Simulation summary

* 4H-silicon carbide, P–vacancy defect pair (PC–VC), on the hexagonal site of C and the quasi-cubic site of C, net spin 1 μB at charge +2 and 0 μB at charge +1, in a metastable form at charge +2: DD-r2SCAN + one-dimensional multiphonon theory with HSE06 coupling (remark: from an extrapolated curve; other routes probably dominate; such values missed their lab check badly, and real capture can be far faster) direct MPE electron capture cross section at 300 K (initial charge +2) 1.6e-23 cm²
* ferroelectric orthorhombic hafnium oxide, In incorporated on the Hf sublattice (InHf), net spin 2 μB at charge +1 and 1 μB at charge 0: DD-r2SCAN + one-dimensional multiphonon theory with HSE06 coupling (remark: the same atoms are lower as another defect; from an extrapolated curve; near or past the s-wave limit, so it only shows fast capture; such values missed their lab check badly, and real capture can be far faster) σp(T = 300 K) for direct multiphonon capture of a hole at a defect of charge 0 2.2e-14 cm²
* bixbyite indium oxide, Ag incorporated on the In sublattice (AgIn), on the In site with 6 O neighbours at a mean 2.19 Å, net spin 1 μB at charge +1 and 0 μB at charge 0, in a metastable form at charge +1: r2SCAN + one-dimensional multiphonon theory with HSE06 coupling (remark: the host also self-traps holes; such values missed their lab check badly, and real capture can be far faster) σp(T = 300 K) for direct multiphonon capture of a hole at a defect of charge 0 8.5e-16 cm²
* alpha-Al2O3 in R-3c, Ga on Al's site next to interstitial H, net spin 0 μB at charge +1 and 1 μB at charge 0, in a metastable form at charge 0: HSE06 + one-dimensional multiphonon theory (remark: one charge is never the lowest (negative U); from an extrapolated curve; near or past the s-wave limit, so it only shows fast capture; such values missed their lab check badly, and real capture can be far faster) direct MPE electron capture cross section at 300 K (initial charge +1) 5.6e-13 cm², direct MPE electron capture cross section at 150 K (initial charge +1) 9.7e-13 cm², direct MPE electron capture cross section at 450 K (initial charge +1) 4.4e-13 cm², electron trapping coefficient at 300 K via direct multiphonon emission, trap charge state +1 prior to capture 1.1e-05 cm³/s, Ea of the electron capture cross section around 300 K, defect initially in charge state +1 -0.02 eV